DFT results

* LaY2LuO6 (space group P3m1): MACE-MPA-0 (machine-learned potential) elastic constant C11 208.7 GPa, elastic constant C12 142.0 GPa, elastic constant C13 94.79 GPa, elastic constant C33 161.0 GPa, elastic constant C44 73.15 GPa